Computed values

* formation of Rh(SiH2Cl)Cl2 from RhCl3 and SiH2 via gas-phase insertion: ωB97X-D3(BJ) (remark: a ground state's spin is unsure) distance between the Rh and Cl atoms of the reacting bond in the first reactant 2.16 Å, BO_Mayer(Rh–Cl) of the reacting bond in reactant 1 1.09, Rh Hirshfeld charge (first reactant) 0.47 e